Computed values

Zr5Si3N in P63/mcm, Mo(Zr) (8-fold site), sublattice concentration 1/20
functional: DFT-r2SCAN
electronic DOS in a window of about ±0.4 eV centered on the Fermi energy: 0.373 states/eV per atom

VRh3 in P63/mmc, (0001) slab, 10.7 Å thick film
functional: r2SCAN+rVV10
electronic DOS in a window of about ±0.2 eV centered on the Fermi energy: 1.071 states/eV per atom

ordered InAs0.8Sb0.2 in Imm2, (100) slab, 4.4 Å thick film
functional: DFT-HSE06
remark: doubtful: it includes the strain energy of another functional's geometry
surface energy: 0.4 J/m²

NbRu2RhAl2 in P4mm, Ag(Ru) (14-fold site), sublattice concentration 1/8
functional: DFT-PBEsol
ΔE_sub: 1.5 eV

Sc6Sn2N in Fm-3m, (111) slab, 10.3 Å thick film
functional: DFT-r2SCAN
electronic DOS in a window of about ±0.2 eV centered on the Fermi energy: 1.186 states/eV per atom

Sr2Zn6Ga3, (10-10)-oriented film, slab thickness of about 13 Å, indexed in the ordered cell, Ga atoms nearest the surface replaced with Al
functional: DFT-HSE06
workfunction: 3.4 eV

Ti2TaIr, (110)-oriented film, ca. 9 Å thick, outermost iridium exchanged for nickel
functional: DFT-PBEsol
mean distance to the closest neighbouring atom: 2.574 Å
thickness between the outermost atoms: 6.525 Å
distance from a substituent to the closest unsubstituted atom of the slab: 2.460 Å

Ba2Ag in P-3m1, Li(Ag), sublattice concentration 1/9
functional: r2SCAN+SOC
electronic DOS in a window of about ±0.4 eV centered on the Fermi energy: 1.089 states/eV per atom

Nb2CSe2 in R-3m, 2D sheet, 2L
functional: rVV10
cleaving energy: 0.5 J/m²

CrPd8 in I4/mmm, (110) surface, 11.6 Å film
functional: DFT-HSE06
remark: not the ground state
net spin moment: 0.2 μB per atom

ScZr2Fe in P4mm, neutral Zr vacancy (14-fold site), 32-atom cell
functional: optB88-vdW
electronic DOS in a window of about ±0.4 eV centered on the Fermi energy: 1.059 states/eV per atom

ScPdAu4 in C2/m, (010) surface, 12.9 Å film
functional: r2SCAN+D3(BJ)-ATM
workfunction: 4.8 eV